Simulation summary

crystal; case; method; remark; ETS relative to the separated reactants [eV]; Ea from the adsorbed state [eV]
a-Si3N4 with 4.3 NH2/nm² and 4.3 NH/nm²; "reaction [C4H8O]* + Ru(PhEt)(Et-chd) → [C4H8O]Ru(PhEt)* + Et-chd (Ru(PhEt)(Et-chd) = (1-ethyl-1,4-cyclohexadiene)(ethylbenzene)ruthenium) at a full inhibitor layer of butanal (bound by butanal → C4H8O*; 0.9 per nm²), in-plane cell area 1.16 nm²"; rev-vdW-DF2//r2SCAN+rVV10; "not checked against measurements; a spectator ligand has slipped on or left its metal; from a constrained structure, not a true saddle; its edge-sharing tetrahedra may be unusually reactive; one patch of a glass that a learned potential made; the constraint may raise the top; the slab has a lower form"; 2.73; 3.66